Computed values

- In$_{2}$AsBi (110) surface (I-42d, #122), 6.9 Å film: sX-LDA E$_{vac}$ − E$_{VBM}$ 4.78 eV
- BaZnSe$_{2}$ (P4$_{2}$/m, #84): LDA theoretical VBM–CBM gap 2.00 eV
- Y6Zn5Sn (Immm), Sc substituting for Y (next to 1 Sn, 6 Y and 7 Zn), 16.7% Sc: HSE06 density of states within about 0.4 eV of the Fermi energy 0.531 states/eV per atom
- CoNi (100) surface (Pnma, #62), 8.5 Å film: HSE03 WF 4.44 eV
- HfZrS$_{2}$Te$_{2}$ (C2/m, #12): MS-PBEl density of states within about 0.2 eV of the Fermi energy 0.124 states/eV per atom
- Au3CuSn4 (P-3m1), In substituting for Sn (site 1 of 4), 1 in 24: SevenNet-l3i5 (machine-learned potential) ΔE$_{sub}$ -0.06 eV
- MgCdZnSe$_{3}$ (010) surface (Imm2, #44), 4.2 Å film: PBEsol+D3(BJ) E$_{vac}$ − E$_{VBM}$ 5.96 eV
- ZrNi4Ga (F-43m), Cd substituting for Ga, 1 in 4: PBEsol+DMFT max. long-lived d moment (PM state) 0.085 μ_B, max. instantaneous d moment 1.022 μ_B
- TiGa$_{2}$, (001) surface slab, about 12 Å thick, with Al for the outermost Ga: HSE06 density of states within about 0.2 eV of the Fermi energy 0.291 states/eV per atom
- SrZn2InGa (Imm2), (100) surface, 8.7 Å film: MS-PBEl (remark: doubtful: it includes the strain energy of another functional's geometry) surface formation energy 0.82 J m⁻²
- ScZn$_{2}$ (10-10) surface (P6$_{3}$/mmc, #194), 13.5 Å film: optPBE-vdW theoretical VBM–CBM gap 0.00 eV
- enargite (Cu$_{3}$AsS$_{4}$), Fe$_{As}$ center, 1 in 4: PBEsol density of states within about 0.4 eV of the Fermi energy 0.304 states/eV per atom, near-E$_{F}$ spin polarization 17.83 %, net magnetic moment of the simulation cell (spin only) 3.004 μ_B, maximum site-projected spin moment 2.502 μ_B
- Sc$_{4}$PdZnAl$_{2}$ (R-3m, #166), neutral Zn$_{Sc}$ center (next to 4 Al, 3 Pd and 1 Zn), 32-atom cell: HSE06 density of states within about 0.4 eV of the Fermi energy 0.422 states/eV per atom
- Ca$_{2}$Ir$_{2}$GaSi (P4mm, #99), Na$_{Ca}$ center (8-fold site), 1 in 8: PBEsol density of states within about 0.4 eV of the Fermi energy 0.386 states/eV per atom
- Sc2AlSi2 (P4/mbm), Tl substituting for Al, 1 in 6: LDA+SOC density of states within about 0.4 eV of the Fermi energy 0.380 states/eV per atom
- Ca$_{3}$Zn$_{2}$As$_{4}$ (C2/m, #12), In$_{Zn}$ center, 1 in 8: PBEsol density of states within about 0.4 eV of the Fermi energy 0.127 states/eV per atom
- Si$_{5}$C$_{7}$ (Pm, #6), neutral Va$_{Si}$ center (site 4 of 5), 24-atom cell, Si-rich: PBEsol defect formation energy 2.71 eV
- Ca$_{4}$Ni$_{3}$Bi$_{8}$ (P-4m2, #115), neutral Va$_{Bi}$ center (site 1 of 4), 30-atom cell: r2SCAN+rVV10 (remark: doubtful: the cells may differ in a second way, such as a distortion that only some of them made, so their differences needn't come from the stated change) density of states within about 0.4 eV of the Fermi energy 0.550 states/eV per atom
- HfZrIr$_{6}$B (F-43m, #216): HSE06 theoretical VBM–CBM gap 0.00 eV
- Sc$_{3}$Ir$_{2}$Cu (Cmmm, #65), neutral He$_{i}$ center, 24-atom cell, from the pure elements: vdW-DF2 (remark: doubtful: it includes the strain energy of another functional's geometry) defect formation energy 2.83 eV
- Ag$_{3}$SF$_{2}$ (010) surface (Immm, #71), 4.9 Å film: HSE06 theoretical VBM–CBM gap 0.00 eV
- Hf4NiGe4 (C2/m), (110) surface, 10.4 Å film: HSE06 (remark: doubtful: it includes the strain energy of another functional's geometry) surface formation energy 2.21 J m⁻²
- Sn$_{3}$Ge$_{3}$Si$_{4}$ (Cm, #8): PBEsol density of states within about 0.4 eV of the Fermi energy 0.068 states/eV per atom
- LaHg$_{2}$, (11-20) surface slab, about 8 Å thick, with Cd for the outermost Hg: PBEsol density of states within about 0.2 eV of the Fermi energy 0.938 states/eV per atom